Computed values

Crystal & System & Theory & Remark & Shortest Si–Co bond length [Å] & Longest Si–Co bond length [Å] & d$_{min}$(Si–Si) [Å] & Si-Si bond length (max) [Å] & d(Si–O_ads) [Å] \\
\hline
clean CoSi$_{2}$(111) surface with Si–Co–Si trilayer termination & surface Si atom (bonded to 3 Co and 3 Si, and to O of the adsorbate; 0.1 Å below the adsorbate-free surface's top heavy atom) beside reacted EtCOOH (split into C3H5O (on Co and Si) and OH (on Si)), adsorbed at a surface density of 0.91 × 10¹⁴ per cm² & r2SCAN+rVV10 & other products may be lower & 2.23 & 2.33 & 2.55 & 2.58 & 1.75 \\